- rhombohedral LaInN<sub>2</sub> (R-3m): HSE theoretical E<sub>g</sub>^dir 2.68 eV
- tetragonal NaLi<sub>2</sub>Sc<sub>5</sub>Co<sub>4</sub> (P4/mmm): r²SCAN Wulff-shape surface energy Σγ_hkl A<sub>hkl</sub>/ΣA_hkl 0.64 J/m2, Wulff area ratio A<sub>hkl</sub>/A<sub>total</sub> for the dominant form 66 %, flatness of the equilibrium crystal shape 3.65, Wulff shape elongation 1, Wulff shape sphericity Ψ 0.69, formation energy of a 5 nm nanoparticle -0.052 eV/atom
- MoTeSe (P-3m1): r²SCAN ion-clamped dielectric constant (r²SCAN) 14.26
- Co3Si (Fm-3m): revTPSS total magnetic moment per atom 0.9 μB/atom
- HoZnPO (P4/nmm): HSE (remark: 4f levels left out) theoretical E<sub>gap</sub> 2.0 eV
- tetragonal Cs<sub>2</sub>In<sub>2</sub>SiSe<sub>6</sub> (I4/mcm): HSE theoretical E<sub>g</sub>^dir 3.20 eV, theoretical energy gap including spin-orbit interaction 3.10 eV
- rhombohedral NiW<sub>4</sub>S<sub>8</sub> (R3m): r²SCAN formation enthalpy -0.8 eV/atom
- monoclinic Cu<sub>5</sub>Sn<sub>4</sub> (C2/m), (001) surface plane, slab: large: r²SCAN r²SCAN ΔE<sub>ads</sub>(H) 0.02 eV, r2SCAN-calculated adsorption energy E<sub>ads</sub> for CO -0.63 eV, E<sub>ads</sub>(H) − E<sub>ads</sub>(CO) (r²SCAN) 0.65 eV
- orthorhombic BaAcSiO<sub>3</sub>N (Pnma): r²SCAN mass density 6.97 g/cm³, cohesive energy 6.24 eV/atom
- trigonal HfTi<sub>2</sub>CN<sub>2</sub> (P-3m1), (01-12) surface plane, slab: large: the study of adsorption in BEEF-vdW (on RPBE's structures) standard deviation of the hydrogen adsorption energy over the BEEF-vdW ensemble 0.24 eV
- monoclinic ordered BeSiAs<sub>1.5</sub>P<sub>0.5</sub> (C2): r²SCAN mass density 3.73 g/cm³, decomposition energy ΔE<sub>d</sub> (compound minus competing phases) 4 meV/atom, cohesive energy 3.94 eV/atom
- monoclinic TlCu<sub>7</sub>Pd<sub>24</sub>S<sub>14</sub> (Cm): r²SCAN formation enthalpy -0.3 eV/atom
- hexagonal Na<sub>3</sub>Al<sub>2</sub>H<sub>6</sub>F<sub>3</sub> (P6<sub>3</sub>/m): r2SCAN+rVV10 mass density 1.32 g/cm³, decomposition energy ΔE<sub>d</sub> (compound minus competing phases) 126 meV/atom, cohesive energy 3.21 eV/atom
- cubic LiCuNiMn<sub>3</sub>O<sub>8</sub> (P2<sub>1</sub>3): r2SCAN+U theoretical E<sub>gap</sub> 0.6 eV
- inverse spinel MgFe<sub>2</sub>O<sub>4</sub> (P4<sub>1</sub>22), (001) surface plane: the study of adsorption in HSE06+D4 (starting from r2SCAN's structures) adsorption energy E<sub>ads</sub> of CH<sub>3</sub> calculated using HSE06 with the D4 dispersion correction -0.15 eV
- tetragonal LiMg<sub>2</sub>InO<sub>4</sub> (I4/mmm): QSGW theoretical E<sub>gap</sub> 6.4 eV
- ST12 Ge: r²SCAN total magnetic moment per atom 0.0 μB/atom
- beta-WP<sub>2</sub>, (010) surface plane: r²SCAN (remark: on (010), next to P and W) dissociative adsorption barrier of gas-phase H<sub>2</sub> (r2SCAN) 0.14 eV, r2SCAN activation energy for dissociation of adsorbed H<sub>2</sub> 0.45 eV, TS energy for H<sub>2</sub> bond scission calculated with the r2SCAN meta-GGA 0.14 eV, r2SCAN final-state (FS) energy of H<sub>2</sub> split into neighbouring adsorbates 0.06 eV
- trigonal Ta<sub>2</sub>CSeS (P3m1): r2SCAN+rVV10 bulk modulus K 79 GPa
- tetragonal Nb<sub>5</sub>Se<sub>4</sub> (I4/m): r²SCAN total magnetic moment per atom 0.0 μB/atom
- CsCuZnTe2 (I-4m2): HSE theoretical E<sub>g</sub>^dir 1.76 eV, theoretical energy gap including spin-orbit interaction 1.52 eV
- hexagonal InMo<sub>3</sub>S<sub>3</sub> (P6<sub>3</sub>/m): r2SCAN+rVV10, with faces that a learned potential relaxed and DFT didn't E<sub>f</sub> (5 nm NP, from slabs relaxed by MLIP, not DFT) -0.521 eV/atom
- orthorhombic Ti<sub>5</sub>Tc<sub>4</sub>Co<sub>2</sub> (Cmcm), dilute Cu impurity: r²SCAN ΔH<sub>sol</sub>(Cu) 0.69 eV, enthalpy of solution of Cu at saturation 0.69 eV, relaxation volume of the Cu solute -5.3 Å3, enthalpy of solution at saturation relative to that from the pure element 0.00 eV
- tetragonal NaYAg<sub>2</sub> (P4/nmm): r2SCAN+rVV10 average volume per atom 23 Å3/atom